Q: What does r²SCAN ΔSCF on r²SCAN+rVV10 geometries give for a surface Pd atom (bonded to 9 Pd, and to S of the adsorbate; 0.1 Å above the adsorbate-free surface's top heavy atom; one of 2 alike) beside intact adsorbed EtSH on bare (111)-oriented palladium surface (coverage 0.95 per nm²) (remark: its lab check passed, but had no case like this)?
A: The Pd 3d5/2 binding energy (referenced to the Fermi level, calibrated to one measured line) is 335.37 eV, the Pd 3d5/2 core-level shift with respect to the substrate line is 0.29 eV, the Pd 3d5/2 BE shift from the substrate line (initial-state part only) is 0.07 eV and the final-state (screening) contribution to the Pd 3d5/2 binding energy shift from the substrate line is 0.22 eV.